Computed values

| Compound | Space group | System | Functional | Remark | Planar fault energy [mJ/m²] |
|---|---|---|---|---|---|
| ZnS | F-43m | antiphase boundary on (112), after sliding sideways from the ideal structure, mean of two inequivalent boundaries | PBEsol on r2SCAN geometries | not checked against measurements; the two boundaries charge each other, so it depends on their spacing | 2395 |